Simulation summary

intermediate in the aqueous oxidation of the Si-Ge bond of Si(OH)3-GeH3 (a cluster model of SiGe) by peracetic acid with HF, 3 further explicit waters, etchant at 1 mol/L, its parts already together, multistep oxidation; at this point: adduct / ωB97M-V/SMD//B3LYP-D4 / Wiberg bond index of the Si–Ge bond to the leaving group 0.81 / IAO net charge q(Si) of the central atom 1.57 e / partial charge on the leaving germanium from intrinsic atomic orbital analysis 0.10 e
bare monoclinic ZrO2(-111), ordered monolayer of the carboxylic acid C7HF5O2 (R-COOH → RCOO* + H*, R = pentafluorophenyl, H* on a surface anion), 2.25 molecules per nm², 1 per cell / rev-vdW-DF2 / average number of bonds formed with the substrate 2 per molecule / average O–Zr bond length (molecule–surface) 2.23 Å
vacuum-separated Hf₀.₅Zr₀.₅O₂ (111) slab containing 6 cation layers and constructed from the monoclinic structure (space group P21/c), Hf and Zr in alternate planes, bare, doped with 1 Ge for Hf per 49 Å² cell, dopants in the middle layers / LDA on r2SCAN+rVV10 geometries (remark: not checked against measurements) / dopant solution energy (source: rutile GeO₂, sink: monoclinic HfO₂) 1.118 eV per Ge / magnitude of the doping-induced change in the vacuum-level step 0.19 eV
amorphous ternary oxide containing gallium and zinc in a mole ratio of 1 to 5, Ga atom (bonded to 3 O and 1 H; to 4 O without the defect; 1.74 Å from the defect) at an O vacancy holding one H (charge +1; as H on metal; the missing O was bonded to 2 Ga and 1 Zn; nearest metals Ga at 1.9 Å, Ga at 2.0 Å, Zn at 2.6 Å, Zn at 3.0 Å and Zn at 3.4 Å) / LAK on r2SCAN geometries (remark: such values missed their lab check; a learned potential made the glass) / NQCC C_Q for Ga-71 22.2 MHz
LiF(100), ligand transfer F* + BF2Cl → Cl* + BF3, which hands Cl to a top Li atom (originally bonded to 5 F), cell area 1.18 nm² / ωB97M-V//r2SCAN+rVV10 (remark: r2SCAN+rVV10 missed its lab check on barriers; a lower path may exist; the saddle may be that of another motion) / activation energy E_a, referenced to the adsorbed state 1.77 eV / ΔE_TS (relative to the separated reactants) 0.84 eV / E_a,rev (from the adsorbed products) 0.48 eV
aqueous cleavage of the Si-O bond of SiH2(SiH3)-OH (a cluster model of silicon) by OH⁻, microsolvated by 3 extra waters, 1 mol/L etchant, associative route / PBE0-D3(BJ)/SMD//B3LYP-D4 (remark: this method missed its lab check; the change with temperature is unreliable) / common logarithm of the transition-state theory (TST) rate per bond per second in 1 molar etchant at 80 °C 4.7
gallium(III) nitride, complex of a N vacancy and a Cd dopant on a Ga site, charge +1, spin 1/2, about Cs symmetry, nucleus: Ga with 3 N at 1.89 to 1.90 Å, 3.18 Å from the atom with the most spin, mean of 2 alike / HSE06 (remark: this charge is never the stable one; the isotropic part lacks core polarization) / ⁶⁹Ga principal hyperfine coupling constant (smallest in magnitude) 23.8 MHz / gallium-69 hyperfine parameter along the principal axis of second-strongest coupling 24.1 MHz / principal value of A(⁶⁹Ga) with the greatest magnitude 108 MHz
hydroxylated monoclinic HfO2(001), with 7.6 bridging OH per nm², C atom (in C7H11HfN; bonded to H, 2 C and Hf; one of 5 alike) of the adsorbed product of the step O-H* + O-Hf(C5H5)(NMe2)2* → (O)2Hf(C5H5)(NMe2)* + HNMe2 (earlier: HfCp(NMe2)3 binds at O-H and loses NMe2 as HNMe2), coverage 0.95 per nm² / r2SCAN ΔSCF on r2SCAN+rVV10 geometries (remark: its lab check passed, but had no case like this; the product may have lower forms) / C 1s core ionization energy (relative to the vacuum level of the surface with no adsorbate, calibrated using one experimental peak) 289.79 eV
amorphous indium gallium zinc oxide with an atomic ratio of In:Ga:Zn = 3:1:1, In atom (with a share of the trapped electrons; neighbours O at 2.15, 2.15, 2.21, 2.26 and 2.29 Å; nearest metal Ga at 3.02 Å; 2.08 Å from the defect) at an O vacancy (charge 0; the missing O was bonded to 4 In; nearest metals In at 1.8 Å, In at 2.1 Å, In at 2.4 Å, In at 2.6 Å and In at 3.8 Å) / HSE06 ΔSCF on r2SCAN geometries (remark: not checked against measurements; a learned potential made the glass) / In 3d chemical shift in binding energy, referenced to the average of all In sites in the defect-free film -0.11 eV
o-HfO₂(100) on a-Al₂O₃, model's 8 O atoms bonded to two Al and one Hf in the amorphous Al2O3 in a stack / PBEsol on HSE06 geometries (remark: atoms' shifts narrowly missed their lab check; one small model of the interface) / mean initial-state O 1s BE shift vs. the mean line inside the a-Al₂O₃ -0.09 eV / lower end of the range of initial-state O 1s binding energy shifts from the average line inside the amorphous Al₂O₃ -0.54 eV / maximum initial-state O 1s core-level shift relative to the mean line inside the amorphous Al₂O₃ 0.26 eV
vacuum-separated ZrO₂ (001) slab containing 6 cation layers and constructed from the monoclinic structure (space group P21/c), 2×1 surface cell, unpassivated surfaces, 2 Dy_Zr and 1 V_O per 54 Å² supercell, dopants in the central layers of the slab / r2SCAN+rVV10 (remark: not checked against measurements; includes the doped film's leaving its phase) / mean Dy ECoN 6.8 / ⟨d_bond⟩ of Dy 2.301 Å / mean Dy Bader charge 2.12 e / minimum distance between dysprosium atoms 6.23 Å / nearest oxygen vacancy–dysprosium distance 2.33 Å / change in bond vectors far from the dopant atoms (mean) 0.29 Å
magnesia, complex of a Mg vacancy and a F dopant on an O site, charge +2, spin 3/2, about C2v symmetry, nucleus: O with 5 Mg at 2.06 to 2.08 Å, 3.01 Å from the atom with the most spin, mean of 2 alike / DD-PBE0 on HSE06 geometries (remark: HSE06, which gave the structure, may spread the hole too far) / isotropic ¹⁷O hyperfine constant A_iso -6.62 MHz / uniaxial hyperfine constant b of the oxygen-17 nucleus (A∥ = a + 2b) -5.58 MHz / e²qQ/h for ¹⁷O -1.24 MHz / N↑ − N↓ in the atom's Voronoi cell 0.125 electrons
the gas-phase ion-pair formation e⁻ + Hf(NMe2)(OH)3 → Hf(OH)3⁻ + NMe2⁺ (rearranged) + e⁻ / PBE0-D3(BJ)//ωB97X-D3(BJ) (remark: not checked against measurements) / thermochemical threshold at 0 K 9.28 eV
copper (space group Fm3̄m), randomly distributed Pt_Cu substitutional defects, concentration of 2.9 per 100 host sites, no thermal vibrations, isotropic average / LDA + Kubo-Greenwood on PBEsol geometries (remark: spin-orbit coupling, which is left out, would probably raise it) / residual resistivity ρ_0 4.2 micro-ohm cm / specific residual resistivity of the defects ρ_0/c 1.5 μΩ cm per % of sites
single Ir adatom at an A-type step on Ir(111) with 50% Ru in the edge row, at every other site / transition-state theory on r2SCAN+rVV10 with PBEsol's prefactor (remark: this method missed its lab check on barriers; the slab's magnetism may be an artefact; the added element's arrangement is assumed; the prefactor is assumed, and may be tenfold off) / k_ex,down per path (T = 25 °C) 1.9e+09 s⁻¹
bare Re(0001), Si atom (in C3H9Si; bonded to 3 C, and to 3 Re of the surface) of the adsorbed product of the step SiMe3(NMe2) → SiMe3* + NMe2*, coverage 0.95 per nm² / PBEsol ΔSCF on r2SCAN+rVV10 geometries (remark: its lab check passed, but had no case like this; the product may have lower forms) / Si 2p3/2 core-level binding energy relative to E_F (calibrated against one experimental peak) 99.88 eV
the reaction CH3CH(CH3)OH* → CH3C(CH3)OH* + H* on Ru(0001) precovered with 1.3 PhEt per nm², 1.59 nm² cell, PhEt: ethylbenzene / harmonic transition-state theory on r2SCAN+rVV10//rev-vdW-DF2 (remark: the same calculation in rev-vdW-DF2 missed its lab check on clean surfaces' barriers; any barrier to entering the layer is left out; may be too fast, as any rise to the separated fragments isn't counted) / log10 of the probability of reaction per impinging gas molecule at 300 °C, provided the layer does not block it -1.4
reactant complex of the gas-phase oxygen transfer IrCp + N2O → IrOCp + N2, triplet electronic state / ωB97M-V//ωB97X-D3(BJ) (remark: not checked against measurements; strong spin-orbit coupling is left out) / relative enthalpy at 298 K (vs. separated reactants) -106.1 kJ/mol
one sodium atom adsorbed on the bare (001) face of β-phase Mo₂N / rev-vdW-DF2 (remark: the same calculation in r2SCAN+rVV10 missed its lab check on metal adatoms) / adatom adsorption energy, E_ads = E(slab+atom) − E(slab) − E(atom) -1.618 eV
gaseous PtMe3(OH), name: hydroxotrimethylplatinum / binary-encounter-Bethe (BEB) theory on G0W0 levels//ωB97X-D3(BJ) (remark: not checked against measurements) / total electron-impact ionization cross section at 10 eV 0.182 Å² / total electron-impact ionization cross section at 12 eV 1.05 Å² / total electron-impact ionization cross section at 15 eV 3.12 Å² / total electron-impact ionization cross section at 20 eV 7.53 Å² / total electron-impact ionization cross section at 30 eV 13.5 Å² / total electron-impact ionization cross section at 50 eV 18.3 Å²
substitutional Ag at the Ti site 5.1 Å below the Si/Ti-terminated Ti₅Si₃(0001) surface / rev-vdW-DF2 (remark: this method missed its lab check on pure metals; not fully relaxed) / formation energy of substitutional Ag on the Ti site (referenced to the elemental solids) 1.82 eV
nickel (space group Fm3̄m), free-standing (111) slab, 1.8 nm thick,, 9-layer slab / r2SCAN on rescaled PBEsol geometries / density of states at the Fermi level 1.06 states/(eV atom)
Mg-decorated Σ19 (331)[11̄0] symmetric tilt GB in face-centred cubic Al, number of solute atoms per unit GB area = 1.15 nm⁻² / PBEsol (remark: the same calculation in r2SCAN missed its lab check) / segregation energy at the most stable site, relative to the most stable site in bulk Al (negative = bound) -0.22 eV
amorphous In-Ga-Zn oxide (In:Ga:Zn = 4:1:1), In atom (bonded to 5 O; 3.14 Å from the defect) at an O vacancy (charge 0; the missing O was bonded to 3 In; nearest metals In at 1.7 Å, In at 2.1 Å, In at 2.5 Å, In at 3.1 Å and In at 3.1 Å) / LAK on r2SCAN geometries (remark: such values missed their lab check, which had only other elements; a learned potential made the glass; it may ionize in a larger cell) / nuclear quadrupole interaction constant C_Q(¹¹⁵In) -273 MHz